Simulation summary

We ran r²SCAN on HSE06 geometries on $\mathrm{Ru_{i}}$ in gallium(III) nitride (charge +1, spin 1/2, about Cs symmetry, nucleus: Ga with 4 N at 1.93 to 1.95 Å, 3.93 Å from the atom with the most spin) (remark: this charge is never the stable one; the isotropic part lacks core polarization; in a test radical the isotropic part was over 25% off the all-electron value) and found that its isotropic ⁶⁹Ga hyperfine coupling a is 52.8 MHz and its axial ⁶⁹Ga hyperfine coupling b (A∥ = a + 2b) is 4.55 MHz.

We ran HSE on C on As's site next to Ga on As's site in zinc-blende GaAs (space group F-43m) (charge 0, spin 1/2, about Cs symmetry, nucleus: Ga with 1 Ga at 2.38 Å and 3 As at 2.45 to 2.47 Å, 2.38 Å from the atom with the most spin) (remark: probably depends on the cell's size; rough, as it's sensitive to the k-mesh; the isotropic part lacks core polarization) and found that its isotropic ⁶⁹Ga hyperfine coupling a is -73.1 MHz and its axial ⁶⁹Ga hyperfine coupling b (A∥ = a + 2b) is -1.47 MHz.

We ran r²SCAN on HSE06 geometries on the $\mathrm{Ga_{Al}}$-$\mathrm{V_{Al}}$ associate in corundum (aluminium oxide) (charge 0, spin 3/2, about C1 symmetry, nucleus: Ga with 6 O at 1.87 to 2.06 Å, part of the defect, 2.03 Å from the atom with the most spin) (remark: a state with opposed spins is lower; the ground state is unsure; the isotropic part lacks core polarization; in a test radical the isotropic part was over 25% off the all-electron value) and found that its isotropic ⁶⁹Ga hyperfine coupling a is -29.0 MHz and its axial ⁶⁹Ga hyperfine coupling b (A∥ = a + 2b) is 0.78 MHz.

We ran HSE on the $\mathrm{Ge_{Ga}}$-$\mathrm{N_{O}}$ associate in monoclinic gallia (charge +1, spin 1/2, on the Ga site with 4 O at a mean 1.84 Å and the O site with 3 Ga at a mean 1.87 Å, about C1 symmetry, nucleus: Ga with 5 O at 1.94 to 2.09 Å and 1 N at 2.01 Å, 2.01 Å from the atom with the most spin) (remark: the isotropic part lacks core polarization) and found that its isotropic ⁶⁹Ga hyperfine coupling a is -80.5 MHz and its axial ⁶⁹Ga hyperfine coupling b (A∥ = a + 2b) is -1.34 MHz.

When $\mathrm{Si_{P}}$ in gallium(III) phosphide (charge 0, spin 1/2, about Cs symmetry, nucleus: Ga with 3 P at 2.34 to 2.36 Å and 1 Si at 2.45 Å, 2.45 Å from the atom with the most spin) is calculated with DD-PBE0 on HSE06 geometries (remark: probably depends on the cell's size; sensitive to the k-mesh; the isotropic part lacks core polarization), the isotropic ⁶⁹Ga hyperfine coupling a is 26.6 MHz and the axial ⁶⁹Ga hyperfine coupling b (A∥ = a + 2b) is 30.5 MHz.